Q: What does r2SCAN+U give for monoclinic CrMn$_2$Li$_5$O$_8$ (C2/m, #12)?
A: The energy separation to the next valence band of the same spin is 0.63 eV.

Q: What does r2SCAN+rVV10 give for orthorhombic BaCuCmTe$_3$ (Cmcm, #63)?
A: The energy separation to the next valence band of the same spin is 0.00 eV.

Task: estimate the r2SCAN+U result for monoclinic MnSrF$_5$ (C2/c, #15).
Answer: energy separation to the next valence band of the same spin 1.41 eV

Q: What does r2SCAN+U+rVV10 give for Cs2CuFeBr6 (I4/mmm)?
A: The energy separation to the next valence band of the same spin is 0.33 eV.

Q: What does r2SCAN+rVV10 give for monoclinic TcCaCl$_6$ (C2/m, #12)?
A: The energy separation to the next valence band of the same spin is 0.01 eV.

Q: What does r2SCAN+U+rVV10 give for ZrVI6 (P-31m)?
A: The energy separation to the next valence band of the same spin is 0.00 eV.

Task: estimate the r2SCAN+U result for triclinic VZnSF$_5$ (P$\bar{1}$, #2).
Answer: energy separation to the next valence band of the same spin 0.04 eV

Q: What does r2SCAN give for rhombohedral CrBaLi$_3$N$_3$ (R$\bar{3}$, #148)?
A: The energy separation to the next valence band of the same spin is 0.02 eV.

Task: estimate the r2SCAN+U result for Ca2NiIrO6 (P21/c).
Answer: energy separation to the next valence band of the same spin 0.01 eV

Task: estimate the r2SCAN+rVV10 result for rhombohedral UAc$_2$KS$_6$ (R3, #146).
Answer: energy separation to the next valence band of the same spin 0.58 eV and absolute VBM↑–VBM↓ separation 0.59 eV

Task: estimate the r2SCAN+U result for Na3Cr3GeO8 (R-3m).
Answer: energy separation to the next valence band of the same spin 0.03 eV

Q: What does r2SCAN give for monoclinic Zn$_2$NpO$_{10}$P$_2$ (C2/m, #12)?
A: The energy separation to the next valence band of the same spin is 0.15 eV and the absolute VBM↑–VBM↓ separation is 0.18 eV.

Task: estimate the r2SCAN+U result for triclinic NH$_6$FeAs$_2$O$_8$ (P$\bar{1}$, #2).
Answer: energy separation to the next valence band of the same spin 0.00 eV

Task: estimate the r2SCAN+U result for SrLaCrO4 (I4mm).
Answer: energy separation to the next valence band of the same spin 0.28 eV

Task: estimate the r2SCAN+U result for orthorhombic cobalt orthosilicate (Co$_2$SiO$_4$) (Pnma, #62).
Answer: energy separation to the next valence band of the same spin 0.03 eV

Q: What does r2SCAN+U give for rhombohedral CoRbAsO$_4$ (R$\bar{3}$, #148)?
A: The energy separation to the next valence band of the same spin is 0.00 eV.